Simulation summary

r2SCAN shifted to the HSE06 gap predicts that bismuth magnesium plutonium oxide (BiMgPuO<sub>6</sub>) in P-31c, trigonal has a static index of refraction (electronic only) of 2.50, an electronic dielectric constant of 6.25, an optical constant n at 589 nm of 2.86, a long-wavelength Δn of 0.004, a birefringence value (Δn) at λ = 589 nm of 0.172 and a direct absorption onset at α = 1 μm⁻¹ of 2.34 eV.